1. t-phase Hf$_{0.5}$Zr$_{0.5}$O$_2$ (space group P42/nmc) with 12.5 cation% Ti, on a (111) polar-phase template at 0% epitaxial strain, in its own energetically favored orientation, one Hf$_{14}$Zr$_{14}$Ti$_4$O$_{64}$ quasirandom configuration: LDA (remark: the same calculation in r2SCAN+rVV10 missed its lab check; the tetragonal cell is distorted, and is tetragonal only on average) one third of the trace of the static dielectric tensor at fixed strain 62.9, out-of-plane static dielectric constant (constant strain, fourfold axis ~55° from the surface normal) 83.9, lowest eigenvalue of the clamped static dielectric tensor 20.4, ε$_2$^S (static, ε$_1$^S ≤ ε$_2$^S ≤ ε$_3$^S, principal values) 50.7, largest principal static relative permittivity ε^S 117.6
2. silicon-doped HfO$_2$, monoclinic P21/c polymorph, 6.25% cation-site doping, on a (111) polar-phase template at +1% epitaxial strain, in its own energetically favored orientation, one Hf$_{30}$Si$_2$O$_{64}$ quasirandom configuration: PBEsol (remark: not checked against measurements; the monoclinic phase is strongly distorted) one third of the trace of the static dielectric tensor at fixed strain 27.8, ε$_{zz}$(0) at fixed strain, z along the film normal, long axis ≈55° and twofold axis ≈55° from z, z within its acute angle 24.2, average ion-clamped dielectric constant ε$_∞$ 4.87, lowest eigenvalue of the clamped static dielectric tensor 17.4, ε$_2$^S (static, ε$_1$^S ≤ ε$_2$^S ≤ ε$_3$^S, principal values) 25.9, largest principal static relative permittivity ε^S 40.0
3. polar orthorhombic (Pca21) HfO$_2$ with Lu on 6.25% of the cation sites and Nb on 6.25% of the cation sites, fully relaxed, single Hf$_{28}$Lu$_2$Nb$_2$O$_{64}$ SQS: HSE06 one third of the trace of the static dielectric tensor at fixed strain 21.9, static dielectric constant along the long a axis at fixed strain 19.2, constant-strain static dielectric constant, b-axis component 24.0, static relative permittivity ε$_r$ along the polar c-axis at constant strain 22.6
4. Ce-doped t-ZrO$_2$ (P42/nmc) at 12.5% of cation sites, with dopants filling successive neighbouring cation planes perpendicular to the polar-phase b axis, σ = 0, Zr$_{28}$Ce$_4$O$_{64}$ supercell: r2SCAN+rVV10 (remark: this method missed its lab check) one third of the trace of the static dielectric tensor at fixed strain 47.0, lowest eigenvalue of the clamped static dielectric tensor 20.7, ε$_2$^S (static, ε$_1$^S ≤ ε$_2$^S ≤ ε$_3$^S, principal values) 57.0, largest principal static relative permittivity ε^S 63.2
5. vacancy-compensated La-doped ZrO$_2$ (monoclinic, P21/c) with 12.5% La on cation sites and 3.12% vacancies on O sites, fully relaxed, single Zr$_{28}$La$_4$O$_{62}$ SQS: PBEsol one third of the trace of the static dielectric tensor at fixed strain 21.8, lowest eigenvalue of the clamped static dielectric tensor 18.8, ε$_2$^S (static, ε$_1$^S ≤ ε$_2$^S ≤ ε$_3$^S, principal values) 22.4, largest principal static relative permittivity ε^S 24.3
6. vacancy-compensated Er-doped HfO$_2$ (monoclinic, P21/c) with 12.5% Er on cation sites and 3.12% vacancies on O sites, fully relaxed, single Hf$_{28}$Er$_4$O$_{62}$ SQS: PBEsol one third of the trace of the static dielectric tensor at fixed strain 17.9, lowest eigenvalue of the clamped static dielectric tensor 15.5, ε$_2$^S (static, ε$_1$^S ≤ ε$_2$^S ≤ ε$_3$^S, principal values) 18.3, largest principal static relative permittivity ε^S 20.0
7. vacancy-compensated Nd-doped ZrO$_2$ (monoclinic, P21/c) with 6.25% Nd on cation sites and 1.56% vacancies on O sites, on a (001) polar-phase template at +2% epitaxial strain, in its own energetically favored orientation, one Zr$_{30}$Nd$_2$O$_{63}$ quasirandom configuration: LDA (remark: not checked against measurements) one third of the trace of the static dielectric tensor at fixed strain 19.6, static permittivity normal to the film at fixed strain, with its long axis in the film's plane and its twofold axis in the film's plane 22.2, average ion-clamped dielectric constant ε$_∞$ 5.21, lowest eigenvalue of the clamped static dielectric tensor 16.6, ε$_2$^S (static, ε$_1$^S ≤ ε$_2$^S ≤ ε$_3$^S, principal values) 19.9, largest principal static relative permittivity ε^S 22.3
8. polar orthorhombic HfO$_2$ (space group 29) with cation-site Ni at 3.12% and compensating O vacancies on 1.56% of the O sublattice, fully relaxed, single Hf$_{31}$NiO$_{63}$ SQS: r2SCAN+rVV10 one third of the trace of the static dielectric tensor at fixed strain 20.5, static dielectric constant along the long a axis at fixed strain 18.5, constant-strain static dielectric constant, b-axis component 22.0, static relative permittivity ε$_r$ along the polar c-axis at constant strain 21.2
9. monoclinic (P21/c) Hf0.5Zr0.5O2 with Al on 12.5% of the cation sites, Si on 6.25% of the cation sites and compensating vacancies on 3.12% of the O sites, stress-free, one quasi-random Hf13Zr13Al4Si2O62 cell: r2SCAN+rVV10 one third of the trace of the static dielectric tensor at fixed strain 17.5, lowest eigenvalue of the clamped static dielectric tensor 15.4, ε$_2$^S (static, ε$_1$^S ≤ ε$_2$^S ≤ ε$_3$^S, principal values) 18.2, largest principal static relative permittivity ε^S 18.8
10. polar orthorhombic (Pca21) HfO$_2$ with Al on 6.25% of the cation sites and Nb on 6.25% of the cation sites, (001) layer biaxially strained by -2%, one Hf$_{28}$Al$_2$Nb$_2$O$_{64}$ quasirandom cell, no configurational averaging: r2SCAN+rVV10 (remark: not checked against measurements) one third of the trace of the static dielectric tensor at fixed strain 20.3, out-of-plane static relative permittivity of the film, strain-clamped 21.7, average ion-clamped dielectric constant ε$_∞$ 4.80, static dielectric constant along the long a axis at fixed strain 18.0, constant-strain static dielectric constant, b-axis component 21.2, static relative permittivity ε$_r$ along the polar c-axis at constant strain 21.7
11. monoclinic (P21/c) ZrO2 with Ge on 6.25% of the cation sites, clamped to the polar phase's (111) plane at 0% biaxial strain, in its own lowest orientation, one quasi-random Zr30Ge2O64 cell: PBEsol (remark: not checked against measurements; the monoclinic phase is strongly distorted) one third of the trace of the static dielectric tensor at fixed strain 27.9, ε$_{zz}$(0) at fixed strain, z along the film normal, long axis ≈55° and twofold axis ≈55° from z, z within its acute angle 24.7, average ion-clamped dielectric constant ε$_∞$ 5.28, lowest eigenvalue of the clamped static dielectric tensor 18.6, ε$_2$^S (static, ε$_1$^S ≤ ε$_2$^S ≤ ε$_3$^S, principal values) 26.4, largest principal static relative permittivity ε^S 38.7
12. vacancy-compensated Lu-doped ZrO$_2$ (monoclinic, P21/c) with 6.25% Lu on cation sites and 1.56% vacancies on O sites, on a (001) polar-phase template at 0% epitaxial strain, in its own energetically favored orientation, one Zr$_{30}$Lu$_2$O$_{63}$ quasirandom configuration: LDA (remark: not checked against measurements) one third of the trace of the static dielectric tensor at fixed strain 19.0, static ε$_{zz}$ at fixed strain, z along the film normal, the long axis along z and the twofold axis normal to z 15.9, average ion-clamped dielectric constant ε$_∞$ 5.24, lowest eigenvalue of the clamped static dielectric tensor 15.7, ε$_2$^S (static, ε$_1$^S ≤ ε$_2$^S ≤ ε$_3$^S, principal values) 20.1, largest principal static relative permittivity ε^S 21.1
13. Hf-substituted perovskite SrTiO$_3$ (1 Hf on Ti sites per 4 formula units), single-domain (110) thin film, -2% in-plane biaxial strain, P1 structure, pseudocubic notation with a ≤ b, 0 K, strain held fixed: LDA (remark: the same calculation in r2SCAN+rVV10 missed its lab check; for one orientation of the dopants; the cell is polar, so this may be a frozen ferroelectric's response; omits the quantum motion that keeps real SrTiO3 non-polar) directionally averaged static relative permittivity ε$_r$ 151, total (electronic + ionic) out-of-plane dielectric constant 110, total (electronic + ionic) dielectric constant along a 132, total (electronic + ionic) dielectric constant along b 152, static permittivity ε$_c$ 168
14. vacancy-compensated Gd-doped Hf$_{0.5}$Zr$_{0.5}$O$_2$ (monoclinic, P21/c) with 6.25% Gd on cation sites and 1.56% vacancies on O sites, on a (001) polar-phase template at 0% epitaxial strain, in its own energetically favored orientation, one Hf$_{15}$Zr$_{15}$Gd$_2$O$_{63}$ quasirandom configuration: LDA (remark: not checked against measurements) one third of the trace of the static dielectric tensor at fixed strain 18.1, static ε$_{zz}$ at fixed strain, z along the film normal, the long axis along z and the twofold axis normal to z 15.4, average ion-clamped dielectric constant ε$_∞$ 5.08, lowest eigenvalue of the clamped static dielectric tensor 15.1, ε$_2$^S (static, ε$_1$^S ≤ ε$_2$^S ≤ ε$_3$^S, principal values) 19.1, largest principal static relative permittivity ε^S 20.0
15. polar orthorhombic (Pca21) ZrO$_2$ with Gd on 3.12% of the cation sites and Ta on 3.12% of the cation sites, fully relaxed, single Zr$_{30}$GdTaO$_{64}$ SQS: r2SCAN+rVV10 one third of the trace of the static dielectric tensor at fixed strain 25.3, static dielectric constant along the long a axis at fixed strain 21.6, constant-strain static dielectric constant, b-axis component 27.3, static relative permittivity ε$_r$ along the polar c-axis at constant strain 27.1
16. P42/nmc-phase HfO$_2$ with 12.5% V cation substitution compensated by vacancies on 3.12% of the cation sites, fully relaxed, single Hf$_{27}$V$_4$O$_{64}$ SQS: r2SCAN (remark: the same calculation in r2SCAN+rVV10 missed its lab check; the tetragonal cell is distorted, and is tetragonal only on average) one third of the trace of the static dielectric tensor at fixed strain 29.3, lowest eigenvalue of the clamped static dielectric tensor 20.3, ε$_2$^S (static, ε$_1$^S ≤ ε$_2$^S ≤ ε$_3$^S, principal values) 29.5, largest principal static relative permittivity ε^S 38.1